Calculated properties

compound; case; theory; remark; migration barrier along [010] [eV]; activation energy for diffusion along [010] (formation + migration), stoichiometric crystal at 300 °C [eV]; E_m (⊥ [010]) [eV]; Q_⊥ (E_f + E_m) for diffusion perpendicular to [010], stoichiometric crystal at 300 °C [eV]
Ti adatom on Al-terminated L10 TiAl(100); without reconstruction, thermodynamically most stable termination; DFT (PBEsol); "the same calculation in r2SCAN missed its lab check on pure metals' adatoms; uses lower magnetic states in which it wasn't relaxed"; 0.34; 1.11; 0.66; 1.43